Simulation summary

| crystal | case | theory | remark | result |
|---|---|---|---|---|
| clean (0001)-oriented α-Al2O3 surface | surface Al atom (bonded to 3 O, and to O of the adsorbate; 0.2 Å above the adsorbate-free surface's top heavy atom) beside reacted SiMe3(OMe) (split into C3H9OSi (on Al and O) and CH3 (on Al)), coverage = 0.73/nm2 | HSE06 ΔSCF on r2SCAN+rVV10 geometries | its lab check passed, but had no case like this; other products may be lower | Al 2p3/2 CLS relative to the substrate component -0.12 eV |
| bare, unpassivated (110) NiAl | Al atom (bonded to H and N, and to 2 Ni of the surface) of intact adsorbed AlH3(NMe3), coverage = 1.08/nm2 | PBEsol ΔSCF on r2SCAN+rVV10 geometries | its lab check passed, but had no case like this | Al 2p3/2 CLS relative to the substrate component 0.72 eV |
| bare, unpassivated (110) RuAl | surface Al atom (bonded to 6 Ru and 2 Al, and to F of the adsorbate; level with the adsorbate-free surface's top heavy atom; one of 2 alike) beside reacted NF3 (split into N (on Al and Ru) and 3 × F (on Al and Ru)), coverage = 1.00/nm2 | r2SCAN ΔSCF on r2SCAN+rVV10 geometries | its lab check passed, but had no case like this; other products may be lower | Al 2p3/2 CLS relative to the substrate component 0.65 eV; initial-state contribution to the substrate-referenced aluminum 2p3/2 binding-energy shift 0.62 eV; ΔBE_final(Al 2p3/2) vs. substrate peak 0.03 eV |